DFT results

formula, space group, case, method, remark, result
tetragonal Ca4O5Pb, I4, -, DFT (PBEsol), -, computed bandgap 2.38 eV
trigonal GeC (germanium carbide), P3m1, at 10 GPa, r2SCAN meta-GGA, without LO-TO splitting, highest Γ-point phonon frequency 829 cm-1
Pb3STeSe, C2/m, -2.4% biaxial strain in the (100) plane, DFT (PBEsol), -, energy difference ΔE with respect to the unstrained lattice 7.134 meV atom⁻¹; half-trace of the in-plane stress tensor (compression negative) -1.621 GPa
rhombohedral Ga3IrZr2, R-3m, -, HSEsol, -, computed bandgap 0.00 eV